formula  system  theory  remark  harmonic vibrational wavenumber ν̃ [cm-1]
hydroxylated α-cristobalite SiO₂(101) (single silanols, 4.9 OH/nm²)  band of the Si-O stretch of OH bonded to Si (mixed with the motion of the slab's own bonds; the higher in wavenumber of 2 such; one mode per cell) at the reacting site after the step O-HfCl3* + H2O2 → O-HfCl2(OOH)* + HCl (earlier: HfCl4 binds at O-H and loses Cl as HCl), 1.6 nm² cell  DFT-PBEsol  such values missed their lab check in r2SCAN+rVV10; the product may have lower forms  973